First-principles data

adsorbed Re cluster of size n = 4 on Pt(111), lowest flat-lying form / r²SCAN+rVV10 / shortest Re-Re distance within the cluster 2.34 Å / shortest distance to a surface Pt atom 2.50 Å / net Bader charge on the cluster 1.59 e / net Hirshfeld spin moment on the cluster 2.2 μB / adhesion energy against the free cluster frozen in this shape (positive if bound) 14.05 eV
adsorbed Re cluster of size n = 2 on Co(0001), lowest flat-lying form / RPBE / shortest Re-Re distance within the cluster 2.30 Å / shortest distance to a surface Co atom 2.29 Å / net Bader charge on the cluster -0.02 e / net Hirshfeld spin moment on the cluster 0.4 μB / adhesion energy against the free cluster frozen in this shape (positive if bound) 6.35 eV
4-atom Re cluster on bare β-Si₃N₄(0001), lowest flat-lying form / r²SCAN+rVV10 (remark: the surface is metastable, as it has a lower form; the flat form isn't level) / shortest Re-Re distance within the cluster 2.27 Å / shortest distance to a surface N atom 1.96 Å / net Bader charge on the cluster 1.06 e / net Hirshfeld spin moment on the cluster 1.7 μB / adhesion energy against the free cluster frozen in this shape (positive if bound) 12.88 eV
a 5-atom Re cluster on bare C54-TiSi2(001), lowest flat-lying form / r²SCAN+rVV10 (remark: the thin slab distorts; the surface is metastable, as it has a lower form) / shortest Re-Re distance within the cluster 2.43 Å / shortest distance to a surface Si atom 2.33 Å / net Bader charge on the cluster -2.73 e / net Hirshfeld spin moment on the cluster 1.7 μB / adhesion energy against the free cluster frozen in this shape (positive if bound) 18.65 eV
a 3-atom Re cluster on 4H-SiC(0001), with one H on each top Si atom, lowest form found, including any reaction with the surface / r²SCAN+rVV10 (remark: it reacts with the surface, and a lower structure may well be missing) / shortest Re-Re distance within the cluster 2.24 Å / shortest distance to a surface H atom 1.68 Å / net Bader charge on the cluster 0.49 e / net Hirshfeld spin moment on the cluster 0.7 μB / adhesion energy against the free cluster frozen in this shape (positive if bound) 7.42 eV
adsorbed Re cluster of size n = 3 on Ta(110), lowest flat-lying form / r²SCAN+rVV10 / shortest Re-Re distance within the cluster 2.55 Å / shortest distance to a surface Ta atom 2.42 Å / net Bader charge on the cluster -2.19 e / net Hirshfeld spin moment on the cluster 0.0 μB / adhesion energy against the free cluster frozen in this shape (positive if bound) 16.60 eV
cluster of 2 Re atoms on α-cristobalite SiO₂(101) with 4.9 surface F per nm², lowest heaped or upright form / r²SCAN+rVV10 (remark: may include a change of the surface itself) / shortest Re-Re distance within the cluster 2.11 Å / shortest distance to a surface O atom 2.18 Å / net Bader charge on the cluster 0.32 e / net Hirshfeld spin moment on the cluster 2.0 μB / adhesion energy against the free cluster frozen in this shape (positive if bound) 0.59 eV
Re_4 cluster on a 1T-HfS₂ monolayer, lowest heaped or upright form / r²SCAN+rVV10 / shortest Re-Re distance within the cluster 2.35 Å / shortest distance to a surface S atom 2.40 Å / net Bader charge on the cluster 1.11 e / net Hirshfeld spin moment on the cluster 1.5 μB / adhesion energy against the free cluster frozen in this shape (positive if bound) 8.37 eV